DFT results

We ran SevenNet-l3i5 (machine-learned potential) on a (110)-oriented cubic Cs3AlF6 surface (13.0 Å film) and found that its surface formation energy is 0.28 J/m².

When a (11-20) film of In2PSb (about 8 Å thick (on the ordered crystal's own axes), with As for the outermost P) is calculated with PBE, the average nearest-neighbor distance ⟨d_NN⟩ is 2.794 angstrom, the thickness between the outermost atoms is 6.581 angstrom and the first-neighbor distance from a substitutional site to the film's host atoms is 2.676 angstrom.

When HfTiS4 [Pc] is calculated with PBE, the shortest nearest-neighbor distance is 2.335 angstrom.

When SnGeBi4Te8 [C2/m] is calculated with GLLB-SC, the hole conductivity effective mass (directional harmonic mean) is 0.107 m_0.

We ran LDA on Rb2Ca2Cl5Br [Cmmm] and found that its calculated band gap is 4.53 eV.

When a (10-10)-oriented SiGe surface [R-3m] (4.6 Å film, hydrogen-capped) is calculated with PBE, the electron affinity is 3.10 eV.

When the neutral zinc vacancy (V_{Zn}) (site 5 of 5) in MgZn5O6 [Cm] (36-atom cell) is calculated with PBE, the total spin magnetic moment of the cell is 1.973 μ_B and the maximum spin magnetic moment on a single atom is 0.250 μ_B.

We ran HSE06@PBE on a sheet of Sb2Ge3O9 and found that its electron affinity is 1.78 eV.

We ran SCAN on AuBr [P42/ncm] (remark: doubtful) and found that its hole conductivity effective mass (directional harmonic mean) is 0.575 m_0.

We ran r2SCAN on a (110)-oriented TaNbRu2 surface [P4/mmm] (4.3 Å film) and found that its average nearest-neighbor distance ⟨d_NN⟩ is 2.617 angstrom, its slab thickness d between the centres of the outermost atoms is 2.177 angstrom and its shortest nearest-neighbor distance is 2.606 angstrom.

We ran PBE on In6As2Sb3P [Cm] and found that its volume per atom is 26.8 A^3/atom.

We ran revPBE+D3 on a sheet of In2TeSe [R3m] (3 layers) (remark: doubtful) and found that its ionization potential (IP) is 4.54 eV.

When the neutral nitrogen vacancy (V_{N}) (next to 3 Hf and 3 Ti) in Hf2Ti2CN3 [R-3m] (32-atom cell, from the pure elements) is calculated with MACE-MPA-0 (machine-learned potential), the ΔE_f is 3.30 eV.

When a neutral W vacancy (6-fold site) in CdZnW2O8 [P2] (24-atom cell) is calculated with PBEsol, the total spin magnetic moment of the cell is 6.001 μ_B and the maximum spin magnetic moment on a single atom is 0.983 μ_B.

We ran SCAN on a neutral Al-on-Sb antisite (next to 1 Al and 3 In) in InAlSb2 [P3m1] (36-atom cell) (remark: doubtful) and found that its total spin magnetic moment of the cell is 0.236 μ_B and its maximum spin magnetic moment on a single atom is 0.014 μ_B.

We ran SevenNet-l3i5 (machine-learned potential) on a neutral hafnium-on-titanium antisite (Hf_{Ti}) in HfTiN2 [P4/mmm] (under +2% of biaxial strain in the (001) plane, 32-atom cell, from the pure elements) and found that its ΔE_f is -0.16 eV.

We ran PBEsol on a (11-20)-oriented NbMoN2 surface [P-6m2] (4.4 Å film) and found that its surface formation energy is 2.18 J/m².

When neutral oxygen in an interstitial position (O_{i}) in Al2GaBNP3 [Amm2] (32-atom cell, from the pure elements) is calculated with PBE (remark: doubtful: it includes the strain energy of another functional's geometry), the ΔE_f is -1.74 eV.

We ran PBE on a (11-20)-oriented ZnGeN2 surface [R3m] (6.4 Å film) and found that its ionization potential (IP) is 5.65 eV.

We ran HSE06@PBE on a (100)-oriented GeSiO4 surface [P-421m] (8.6 Å film) and found that its ionization potential (IP) is 9.81 eV.

We ran PBE on a (010)-oriented CuTe2Br surface [P21/c] (12.0 Å film) and found that its average nearest-neighbor distance ⟨d_NN⟩ is 2.508 angstrom, its slab thickness d between the centres of the outermost atoms is 11.50 angstrom and its shortest nearest-neighbor distance is 2.374 angstrom.

When the neutral oxygen vacancy (V_{O}) (4-fold site) in CdZnSn2O6 [R3] (40-atom cell) is calculated with PBEsol, the average outward movement of the atoms coordinating the defect site is -0.055 angstrom and the maximum host-atom displacement Δr_max is 0.275 angstrom.

When a (10-10)-oriented wurtzite CdTe surface (16.1 Å film) is calculated with WC, the ionization potential (IP) is 5.33 eV. In experiments on CdTe (F-43m), the ionisation energy is 5.9 eV (photoemission threshold).

When Sb substituting for Se in rock-salt MgSe [Fm-3m] (1 in 16) is calculated with PBEsol, the substitution energy is 3.36 eV.